cubic Pt3Ga7 (Im-3m, cubic), hole carriers; HSE06 with spin–orbit coupling; Seebeck coefficient at 900 K and a carrier concentration of 1e+18 cm⁻³: -2 μV K⁻¹; Seebeck coefficient at 900 K and a carrier concentration of 1e+19 cm⁻³: -2 μV K⁻¹; Seebeck coefficient at 900 K and a carrier concentration of 1e+20 cm⁻³: -2 μV K⁻¹; Seebeck coefficient at 900 K and a carrier concentration of 1e+21 cm⁻³: -6 μV K⁻¹
Y2Ru2O7 (Fd-3m); DFT-r2SCAN; mean coefficient of linear thermal expansion at 1000 K: 9.3 ppm/K; mean coefficient of linear thermal expansion at 1300 K: 9.4 ppm/K
β-Na2S2 (P63/mmc); DFT-r2SCAN; static relative permittivity: 7
rhombohedral MoSiP3O11 (R-3c, rhombohedral); r2SCAN+U and HSE06; clamped-ion dielectric permittivity ε(∞): 2.64; ionic dielectric constant ε_ion: 2.29; n: 1.62; birefringence Δn: 0.010; normal-incidence reflectance below the band gap: 0.057; electronic polarisability: 17.5 Å³ per formula unit
α-GaPO4 (P3121, trigonal), hole carriers; HSE06 with spin–orbit coupling (remark: The holes are so heavy that they may hop rather than move in bands, which the calculation assumes); Seebeck coefficient at 600 K and a carrier concentration of 1e+18 cm⁻³: 863 μV K⁻¹; Seebeck coefficient at 600 K and a carrier concentration of 1e+19 cm⁻³: 665 μV K⁻¹; Seebeck coefficient at 600 K and a carrier concentration of 1e+20 cm⁻³: 466 μV K⁻¹; Seebeck coefficient at 600 K and a carrier concentration of 1e+21 cm⁻³: 266 μV K⁻¹
orthorhombic Mg2VN3 (Cmc21, orthorhombic); DFT-r2SCAN; r.m.s. amplitude of vibration of nitrogen parallel to the a axis at 298 K: 0.074 Å; u_rms(N) along b at 298 K: 0.072 Å; u_rms of N along c at 298 K: 0.087 Å
hexagonal LaMgGa (P-62m, hexagonal), hole carriers; r2SCAN with spin–orbit coupling (remark: The undoped crystal's own electrons and holes change the coefficient by 10 μV/K or more up to 10²⁰ per cm³ at 300 K, up to 10²¹ at 600 K and up to 10²¹ at 900 K, and the second set's often at heavier doping and lower temperature too. Those values, of which some even have their sign reversed, hang on the overlap, and on giving electrons and holes the same relaxation time. r2SCAN can close a real gap. HSE06 gives these bands no gap); Seebeck coefficient at 600 K and a carrier concentration of 1e+18 cm⁻³: -19 μV K⁻¹; Seebeck coefficient at 600 K and a carrier concentration of 1e+19 cm⁻³: -18 μV K⁻¹; Seebeck coefficient at 600 K and a carrier concentration of 1e+20 cm⁻³: -5 μV K⁻¹; Seebeck coefficient at 600 K and a carrier concentration of 1e+21 cm⁻³: 64 μV K⁻¹
rhombohedral TaSb3S8 (R-3m, rhombohedral), at 300 K; r2SCAN+rVV10 (remark: metallic, and in good metals electrons carry most of the heat; the lattice part leaves out scattering by electrons, so may be too high); a-axis κph within one 100 nm crystallite: 3.3 W/(m·K); lattice contribution to the thermal conductivity along b within one grain of size 100 nm: 3.3 W/(m·K); lattice thermal conductivity κL of an individual 100 nm crystallite along the c axis: 0.58 W/(m·K)